crystal, symmetry, functional, calculated min. direct gap [eV], harmonic average of the effective mass of holes over crystal directions [mₑ]
LiH4WNS4, #82, HSE06+D3(BJ), 2.806, 1.269